amorphous Ga2O3 (a-Ga2O3), Ga atom (with a share of the trapped electrons; neighbours O at 1.89, 1.92 and 2.08 Å; nearest metal Ga at 2.54 Å; 1.28 Å from the defect) at an O vacancy with one H 2.9 Å away (charge -1; as H on metal; the missing O was bonded to 3 Ga; the metals nearest to the vacant site are Ga at 1.3 Å, Ga at 1.6 Å, Ga at 2.6 Å, Ga at 3.5 Å and Ga at 3.5 Å)
functional: HSE06 on r2SCAN geometries
remark: such values missed their lab check; a learned potential made the glass; metals trap two of the electrons
⁷¹Ga quadrupolar coupling constant C_Q: -34.6 MHz
quadrupolar asymmetry: 0.75

a-InGaZnO (In:Ga:Zn = 5:1:6), O atom (bonded to 2 In and 2 Zn; 2.77 Å from the defect) at interstitial H (charge +1; as a hydroxyl; nearest metals Ga at 2.6 Å, In at 2.7 Å, In at 2.8 Å, In at 2.9 Å and Zn at 3.3 Å)
functional: LAK on r2SCAN geometries
remark: such values missed their lab check; a learned potential made the glass
NQCC C_Q for ¹⁷O: 5.34 MHz

diamond cubic Si, substitutional Au dopant complexed with F at an interstitial site, in its lowest form at each charge
functional: DD-r2SCAN
P_min (q = -1, E_F at VBM), lowest principal value of the elastic dipole tensor P_ij (P > 0 for expansion): -0.5 eV
intermediate principal value of the elastic dipole tensor (positive = expansive) for charge state -1, Fermi level at the VBM: 11.9 eV
highest principal component of the elastic dipole tensor, P_max (charge state -1, Fermi level at the valence band maximum, positive for expansion of the host): 17.5 eV

Nb_5/SiO2(101) (α-cristobalite, 2.4 OSiMe3 nm⁻², 2.4 OH nm⁻²), lowest form found, unreacted with the surface
functional: rev-vdW-DF2
remark: the same calculation in r2SCAN+rVV10 missed its lab check; may include a change of the surface itself; an atom lies within the surface; rests on an intact structure that is metastable against reacting with the surface
E_form per atom (vs. bulk metal): 2.83 eV
fragmentation energy into adsorbed clusters of 3 and 2 atoms: 4.99 eV

a-InGaZnO (In:Ga:Zn = 2:3:1), O atom (neighbours Ga at 1.91 Å (which has 4 O), In at 2.14 Å (5 O), In at 2.38 Å (6 O), In at 2.39 Å (6 O)), defect-free, quenched sample 5, 1 eV broadening, energy scale calibrated to ZnO's measured peak
functional: LAK with a full core hole on r2SCAN geometries
remark: such values missed their lab check; a learned potential made the glass
O K-edge onset energy (σ = 0.25 Mb): 531.74 eV
O K-edge absorption centroid position in the 528–548 eV window: 538.28 eV
X-ray absorption peak energy E_p (O K edge, 1st of 3 peaks): 533.2 eV
energy of the 2nd of 3 peaks in the O K-edge XANES: 539.3 eV
photon energy at the 3rd of 3 O K-edge absorption maxima: 541.6 eV

indium zinc oxide (amorphous, 1 In per 3 Zn), In atom (neighbours O at 2.08, 2.10, 2.17 and 2.27 Å; H at 1.81 Å; nearest metal Zn at 3.22 Å; 1.81 Å from the defect) at an O vacancy holding two H (charge +2; as one H on metal and a hydroxyl; the missing O was bonded to 1 In and 3 Zn; nearest metals In at 1.9 Å, Zn at 2.2 Å, Zn at 2.2 Å, Zn at 2.3 Å and In at 3.3 Å)
functional: r2SCAN
remark: not checked against measurements; a learned potential made the glass; without the cell's charged background, about 0.2 eV higher per unit of positive charge; with the core hole its sign may differ
In 1s XPS binding energy shift (initial-state approximation) referenced to the mean of all In sites in the defect-free film: 0.46 eV
In 1s binding energy shift in the initial-state approximation, relative to the same atom without the defect: 0.99 eV

oxygen vacancy in amorphous In–Ti–O (In:Ti = 5:1), Fermi level at the conduction band minimum, against ½O2
functional: HISS
remark: a learned potential made the glass; not checked against measurements; single trapped electrons weren't searched, and may be lower in hybrids; some of its traps are shallow in r2SCAN, and may ionise in a larger cell
site-to-site standard deviation of the formation energy in charge state 0: 0.65 eV

the reaction Al(CH3)2Cl* → Al(CH3)Cl* + CH3* on Al/Ir-terminated IrAl(110) precovered with 2.9 PF3 per nm², 1.02 nm² cell
functional: rev-vdW-DF2
remark: this method missed its lab check on clean surfaces' barriers; a bond is so stretched that an adsorbate may be little more than its pieces; it may split as it lands; the saddle has no imaginary mode on a rigid slab
E_a from the adsorbed reactant: 0.21 eV

clean (-111) face of m-HfO2, reaction AlMe2(OiPr) → AlMe(OiPr)* + Me* (dissociative adsorption), 1.31 nm² cell
functional: transition-state theory on HSE06-D3(BJ)//r2SCAN+rVV10
remark: r2SCAN+rVV10 missed its lab check on barriers; a lower path may exist
log10(k_f/s⁻¹) at 100 °C starting from the adsorbed pre-reaction complex: 5.0
log10(k_f/s⁻¹) at 200 °C starting from the adsorbed pre-reaction complex: 6.6
log10(k_f/s⁻¹) at 300 °C starting from the adsorbed pre-reaction complex: 7.7
log10(k_f/s⁻¹) at 400 °C starting from the adsorbed pre-reaction complex: 8.4

P21/c monoclinic phase of Hf0.75Zr0.25O2 with Gd dopants at 6.25% of cation sites and charge-neutralizing O vacancies at 1.56% of sites, stress-free, one quasi-random Hf23Zr7Gd2O63 cell
functional: r2SCAN
remark: not checked against measurements
pseudocubic short-axis length: 5.162 Å
second-longest pseudocubic lattice parameter: 5.203 Å
length of the longest pseudocubic cell edge: 5.334 Å

SiCl2F2 adsorbed on Si-terminated HfSi(210) (axes b < c < a)
functional: rev-vdW-DF2
ΔE_ZPE,ads: 0.02 eV
net adsorbate charge (Bader partitioning of the electron density): -0.10 e
ΔΦ (after minus before adsorption) at one adsorbate per 1.07 nm²: -0.20 eV
highest adsorbate normal-mode frequency (harmonic approximation): 949 1/cm

Ni(acac)2 adsorbed on Al/Ni-terminated NiAl(110) precovered with 1.8 CH3CH(CH2)CH3 per nm², 1.64 nm² cell, acac: acetylacetonate
functional: rev-vdW-DF2
shortest Ni_ads–Ni_surf distance: 2.56 Å
minimum bond length from adsorbed-species nickel to surface aluminum: 2.66 Å
minimum bond length from adsorbed-species oxygen to surface aluminum: 1.90 Å
longest carbon-carbon bond length in the adsorbate: 1.51 Å
maximum Ni-O bond length within the adsorbate: 2.07 Å
maximum C-O bond length within the adsorbate: 1.32 Å

gallium zinc oxide (amorphous, 2 Ga per 1 Zn), Ga atom (bonded to 4 O; 3.65 Å from the defect) at an O vacancy (charge 0; the missing O was bonded to 2 Ga and 1 Zn; nearest metals Zn at 1.5 Å, Ga at 1.6 Å, Ga at 1.8 Å, Ga at 3.1 Å and Ga at 3.3 Å)
functional: LAK on r2SCAN geometries
remark: such values missed their lab check; a learned potential made the glass
⁷¹Ga quadrupolar coupling constant C_Q: 15.3 MHz

V_Ga near the interface of SiO2 with the (1-100) face of GaN, 3.4 Å into the GaN from interface 2, at a site bonded to 4 N
functional: HSE06
remark: one site in one model; a metastable level; a broken-symmetry spin state; this method missed its lab check
energy of the +1/0 transition level relative to the valence-band edge of GaN: 0.75 eV
E_c − E(+1/0), GaN: 2.46 eV
ε(+1/0) − E_VBM, a-SiO2: 2.02 eV
trap level (+1/0) below E_C of a-SiO2: 5.45 eV

a-InGaZnO (In:Ga:Zn = 1:2:1), O atom (bonded to 1 In, 1 Ga and 1 Zn; 3.17 Å from the defect) at an O vacancy (charge +2; the missing O was bonded to 2 Ga and 1 Zn; nearest metals Zn at 2.1 Å, Ga at 2.3 Å, Ga at 2.9 Å, Ga at 3.0 Å and Zn at 3.7 Å)
functional: LAK on r2SCAN geometries
remark: such values missed their lab check; a learned potential made the glass; the sign means little, as η is near 1
NQCC C_Q for ¹⁷O: -4.56 MHz

reactant complex of the gas-phase oxidative addition IrCp(CO) + HBr → IrHCpBr(CO), triplet
functional: ωB97X-D3(BJ)
entropy minus the summed entropies of the isolated reactants, all at 1 bar and 298 K: -125.0 J/(mol K)
Hirshfeld fragment charge (first reactant): 0.21 e
net spin population on the first reactant fragment: 1.48